[r2SCAN meta-GGA] ZrAg₄ [Pnma]: ΔHf = 0.0 eV atom⁻¹